{"formula": "unpassivated surface of amorphous InGaZnO4", "case": "etch step *GaBr + *O + HBr(g) → *GaBr-Br + *O-H (HBr splitting its H-Br bond; once the site has reacted with 1 HBr), at a site with one Ga that starts bonded to O at 1.83, O at 1.86, O at 1.87 and Br at 2.28 Å, 1.16 nm² cell", "xc": "HSE06-D3(BJ)//r2SCAN+rVV10", "remark": "one patch of a glass that a learned potential made", "computed gap between the highest occupied and lowest unoccupied levels of the thin slab before reaction, including surface states [eV]": 2.85, "vacuum-aligned HOMO level of the starting slab [eV]": -8.16, "lowest unoccupied level of the slab relative to the vacuum level before reaction [eV]": -5.31}
{"formula": "dissociative electron attachment to gas-phase Sb(CF3) giving CF3⁻ and Sb", "xc": "ωB97M-V//ωB97X-D3(BJ)", "remark": "not checked against measurements", "0 K thermochemical threshold energy [eV]": 0.30}
{"formula": "the reaction Mo(acac)3* → Mo(CH3C(O)CC(CH3)O)(acac)2* + H* on Mo(110)", "case": "acac: acetylacetonate", "xc": "RPBE//rev-vdW-DF2", "remark": "this method puts whole depositions too far uphill", "reaction energy at infinite separation of the adsorbed species [eV]": 0.04}
{"formula": "reaction WCl5(AsH3)⁺(g) → WCl5⁺(g) + AsH3(g)", "xc": "ωB97M-V//ωB97X-D3(BJ)", "remark": "not checked against measurements; far from the other functionals", "fragmentation energy at 0 K [eV]": 0.97}
{"formula": "the gas-phase reaction Pt(PF3)2 → Pt(PF3) + PF3", "xc": "ωB97M-V//PBE0-D3(BJ)", "remark": "not checked against measurements", "DH_298 (bond dissociation enthalpy) [kJ/mol]": 171.3, "ΔG (298 K, 1 bar) [kJ/mol]": 128, "ΔG (500 K, 1 bar) [kJ/mol]": 96, "ΔG (700 K, 1 bar) [kJ/mol]": 64}
{"formula": "α-cristobalite SiO2 (101) with silanol number α_OH = 4.9 nm⁻² (single silanols)", "case": "Si atom (in Cl5Si2; bonded to 3 Cl and Si) of the adsorbed product of the step O-H* + Si2Cl6 → O-Si(SiCl3)Cl2* + HCl (SiCl3 = trichlorosilyl), coverage = 0.61/nm2", "xc": "HSE06 ΔSCF on r2SCAN+rVV10 geometries", "remark": "its lab check passed, but had no case like this; the product may have lower forms", "Si 2p3/2 XPS binding energy referred to the vacuum level of the surface before adsorption and calibrated to a single measured peak [eV]": 108.89, "E_B(Si 2p3/2) − E_B(substrate Si 2p3/2) [eV]": 0.20}
{"formula": "bare Ru(0001)", "case": "reaction C5H7O2* + H2 → Hacac + H* at a full inhibitor layer of acetylacetone (enol) (bound by Hacac → C5H7O2* + ½ H2; 2.5 per nm²), 1.57 nm² cell, gas at 10 Pa", "xc": "transition-state theory on r2SCAN+rVV10", "remark": "this method missed its lab check on layers' densities and losses; the adsorbed molecule has a nearly broken bond; with estimated vibrations", "log10 of the forward prefactor in s⁻¹ at 250 °C, with the adsorbed state as the initial state": 12.4, "log10(k/s⁻¹) from the adsorbed state at 250 °C": 9.4}
{"formula": "restructured a-Si3N4 with NH2 and NH groups after adsorption of 0.9 HF molecules per nm²", "case": "surface area of 1.16 nm² per cell", "xc": "r2SCAN+rVV10", "remark": "a rebuilt layer, which a real surface needn't reach; one patch of a glass that a learned potential made", "Bader charge state (average net charge) of newly added F attached to 1 Si [e]": -0.88, "mean F-Si bond distance for added F coordinated to 1 Si [angstrom]": 1.598}
{"formula": "amorphous HfO2 with 6.7×10¹⁴ OH/cm²", "case": "reaction imidazole → N2C3H3* + H* (by N-H scission), 1.19 nm² supercell, gas pressure 10 Pa", "xc": "transition-state theory on optB88-vdW//r2SCAN+rVV10", "remark": "r2SCAN+rVV10 missed its lab check on sticking probabilities; one patch of a glass that a learned potential made; the product can fall back, so it assumes a further step that takes 1 s; with estimated vibrations", "base-10 logarithm of the per-site net rate in s⁻¹ at 150 °C, assuming no competing reactions": -7.8, "base-10 logarithm of the per-site net rate in s⁻¹ at 250 °C, assuming no competing reactions": -6.6, "base-10 logarithm of the per-site net rate in s⁻¹ at 350 °C, assuming no competing reactions": -7.3, "base-10 logarithm of the per-site net rate in s⁻¹ at 450 °C, assuming no competing reactions": -8.2}
{"formula": "amorphous In-Ga-Zn-O (In:Ga:Zn = 2:1:3)", "case": "Zn atom (bonded to 4 O at 1.94 to 1.99 Å), defect-free, melt-quenched sample 2", "xc": "r2SCAN with semicore states", "remark": "such values missed their lab check; a learned potential made the glass", "⁶⁷Zn NMR quadrupolar coupling parameter C_Q [MHz]": 14.0}
{"formula": "Si(001)–SiO2 interface model 2", "case": "Si atom (bonded to 1 O at 1.66 Å, 1 N at 1.70 Å and 2 Si at 2.35 to 2.37 Å; bonded to the added N; 2.7 Å into the Si from the interface) at a regular Si-Si bond with added NH (charge 0; 1.4 Å into the Si from the interface) in a stack", "xc": "r2SCAN ΔSCF on HSE06 geometries", "remark": "atoms' shifts narrowly missed their lab check; one small model of the interface; the frozen core made Si's shifts 12% too large in test molecules", "Si 2p core-level shift relative to the same atom in the defect-free structure [eV]": 0.36}
{"formula": "amorphous In-Ga-Zn-O (In:Ga:Zn = 4:1:1)", "case": "Zn atom (bonded to 5 O; to 4 O without the defect; 3.60 Å from the defect) at interstitial H (charge -1; as H on metal; nearest metals In at 1.7 Å, In at 2.1 Å, In at 3.1 Å, Ga at 3.2 Å and Ga at 3.4 Å)", "xc": "LAK on r2SCAN geometries", "remark": "such values missed their lab check; a learned potential made the glass; usually not the lowest form at this charge; the sign means little, as η is near 1", "⁶⁷Zn NMR quadrupolar coupling parameter C_Q [MHz]": 25.2}